* polar orthorhombic (Pca21) Hf0.5Zr0.5O2 with Tm on 12.5% of the cation sites and compensating vacancies on 3.12% of the O sites, stress-free, one quasi-random Hf14Zr14Tm4O62 cell, single domain, axis 1 the long one and 3 along the polarization as counted from fluorite: hybrid DFT (HSE06) (remark: not checked against measurements; functionals disagree widely) piezoelectric constant e33 -0.42 C/m²
* GaN (wurtzite), Li content 8.33% and Ti content 16.7% of cation sites, stress-free, one quasi-random Ga36Ti8Li4N48 cell, single domain: r²SCAN+rVV10 (remark: not checked against measurements) piezoelectric constant e33 1.07 C/m², piezoelectric constant e31 -0.34 C/m², piezoelectric constant e15 -0.21 C/m², piezoelectric constant e31,f of a clamped film -0.71 C/m²
* wurtzite ZnO with Cd on 8.33% of the cation sites, (0001) film at +2% biaxial strain, one quasi-random Zn44Cd4O48 cell, single domain: DFT (r2SCAN) (remark: not checked against measurements) piezoelectric constant e33 1.62 C/m², piezoelectric constant e31 -0.48 C/m², piezoelectric constant e15 -0.42 C/m², piezoelectric constant e31,f of a clamped film -1.47 C/m²
* polar orthorhombic (Pca21) HfO2 with Sr on 6.25% of the cation sites and Mo on 6.25% of the cation sites, stress-free, one quasi-random Hf28Sr2Mo2O64 cell, single domain, axis 1 the long one and 3 along the polarization as counted from fluorite: r²SCAN+rVV10 (remark: not checked against measurements) piezoelectric constant e33 -1.82 C/m², piezoelectric constant e31 -2.51 C/m², piezoelectric constant e32 -1.80 C/m², piezoelectric constant e15 -0.30 C/m², piezoelectric constant e24 0.72 C/m²
* polar orthorhombic (Pca21) HfO2 with La on 12.5% of the cation sites and compensating vacancies on 3.12% of the O sites, with the dopants filling adjacent cation planes in turn, normal to the polar phase's c axis, stress-free, Hf28La4O62 cell, single domain, axis 1 the long one and 3 along the polarization as counted from fluorite: hybrid DFT (HSE06) (remark: not checked against measurements; the polar phase is strongly distorted) piezoelectric constant e33 -0.93 C/m², piezoelectric constant e31 -0.66 C/m², piezoelectric constant e32 -0.81 C/m², piezoelectric constant e15 -0.04 C/m², piezoelectric constant e24 0.40 C/m²
* polar orthorhombic (Pca21) HfO2 with La on 6.25% of the cation sites and V on 6.25% of the cation sites, stress-free, one quasi-random Hf28La2V2O64 cell, single domain, axis 1 the long one and 3 along the polarization as counted from fluorite: hybrid DFT (HSE06) (remark: not checked against measurements; functionals disagree widely) piezoelectric constant e33 -0.76 C/m²
* Cd-substituted wurtzite ZnS (8.33% cation-site substitution), stress-free, one quasi-random Zn44Cd4S48 cell, single domain: DFT (PBEsol) (remark: not checked against measurements) piezoelectric constant e33 0.20 C/m², piezoelectric constant e31 -0.16 C/m², piezoelectric constant e15 -0.11 C/m², piezoelectric constant e31,f of a clamped film -0.23 C/m²
* polar orthorhombic (Pca21) HfO2 with Ca on 3.12% of the cation sites and Ta on 6.25% of the cation sites, stress-free, one quasi-random Hf29Ta2CaO64 cell, single domain, axis 1 the long one and 3 along the polarization as counted from fluorite: hybrid DFT (HSE06) (remark: not checked against measurements) piezoelectric constant e33 -1.27 C/m², piezoelectric constant e31 -1.98 C/m², piezoelectric constant e32 -1.42 C/m², piezoelectric constant e15 -0.30 C/m², piezoelectric constant e24 0.57 C/m²
* Hf0.5Zr0.5O2 in the polar orthorhombic (Pca2₁) phase with anion-site N (3.12%) and compensating vacancies on 1.56% of the O sites, (111) film at 0% biaxial strain, one quasi-random Hf16Zr16O61N2 cell, single domain, axis 1 the long one and 3 along the polarization as counted from fluorite: DFT (r2SCAN) (remark: not checked against measurements) piezoelectric constant e33 -1.04 C/m², piezoelectric constant e31 -1.62 C/m², piezoelectric constant e32 -1.46 C/m², piezoelectric constant e15 -0.24 C/m², piezoelectric constant e24 0.64 C/m²
* Pca2₁ HfO2 with 3.12% Al on cation sites and 1.56% H on anion sites, stress-free, one quasi-random Hf31AlO63H cell, single domain, axis 1 the long one and 3 along the polarization as counted from fluorite: DFT (r2SCAN) (remark: not checked against measurements) piezoelectric constant e33 -1.44 C/m², piezoelectric constant e31 -1.97 C/m², piezoelectric constant e32 -1.51 C/m², piezoelectric constant e15 -0.35 C/m², piezoelectric constant e24 0.62 C/m²
* polar orthorhombic HfO2 (No. 29) with Y on 12.5% of cation sites, filling adjacent cation planes perpendicular to the b axis one after another, and compensating vacancies on 3.12% of O sites, stress-free, Hf28Y4O62 cell, single domain, axis 1 the long one and 3 along the polarization as counted from fluorite: DFT (r2SCAN) (remark: not checked against measurements) piezoelectric constant e33 -0.99 C/m², piezoelectric constant e31 -1.24 C/m², piezoelectric constant e32 -1.26 C/m², piezoelectric constant e15 -0.10 C/m², piezoelectric constant e24 0.53 C/m²
* GaN (wurtzite), Sr content 8.33% and Sn content 8.33% of cation sites, stress-free, one quasi-random Ga40Sr4Sn4N48 cell, single domain: hybrid DFT (HSE06) (remark: not checked against measurements) piezoelectric constant e33 0.76 C/m², piezoelectric constant e31 -0.39 C/m², piezoelectric constant e15 -0.33 C/m², piezoelectric constant e31,f of a clamped film -0.63 C/m²
* polar orthorhombic (Pca21) HfO2 with Al on 6.25% of the cation sites and W on 3.12% of the cation sites, stress-free, one quasi-random Hf29Al2WO64 cell, single domain, axis 1 the long one and 3 along the polarization as counted from fluorite: DFT (PBEsol) (remark: not checked against measurements) piezoelectric constant e33 -1.63 C/m², piezoelectric constant e31 -2.44 C/m², piezoelectric constant e32 -1.71 C/m², piezoelectric constant e15 -0.42 C/m², piezoelectric constant e24 0.71 C/m²
* Pca2₁ HfO2 with 12.5% Gd on cation sites and 6.25% F on anion sites, stress-free, one quasi-random Hf28Gd4O60F4 cell, single domain, axis 1 the long one and 3 along the polarization as counted from fluorite: hybrid DFT (HSE06) (remark: not checked against measurements) piezoelectric constant e33 -1.07 C/m², piezoelectric constant e31 -1.38 C/m², piezoelectric constant e32 -1.11 C/m², piezoelectric constant e15 -0.22 C/m², piezoelectric constant e24 0.55 C/m²
* GaN (wurtzite), Be content 4.17% and Hf content 4.17% of cation sites, stress-free, one quasi-random Ga44Be2Hf2N48 cell, single domain: DFT-LDA (remark: not checked against measurements) piezoelectric constant e33 0.87 C/m², piezoelectric constant e31 -0.45 C/m², piezoelectric constant e15 -0.30 C/m², piezoelectric constant e31,f of a clamped film -0.69 C/m²
* Pca2₁ Hf0.5Zr0.5O2 with 12.5% Ta on cation sites and 6.25% N on anion sites, stress-free, one quasi-random Hf14Zr14Ta4O60N4 cell, single domain, axis 1 the long one and 3 along the polarization as counted from fluorite: DFT-LDA (remark: not checked against measurements) piezoelectric constant e33 -1.37 C/m², piezoelectric constant e31 -1.37 C/m², piezoelectric constant e32 -1.48 C/m², piezoelectric constant e15 -0.26 C/m², piezoelectric constant e24 0.77 C/m²